Formula & Space group & Case & Theory & Average DOS within approximately ±0.4 eV of the Fermi level [states/eV per atom] \\
\hline
tetragonal Ba1 Ge2 Pd1 Rh1 & I-4m2, No. 119 & - & r²SCAN & 0.581 \\
hexagonal Ga1 Sb2 Ti3 Zr3 & P-62m, No. 189 & neutral interstitial antimony (Sb_{i}), periodic cell with 27 atoms & LDA & 0.748 \\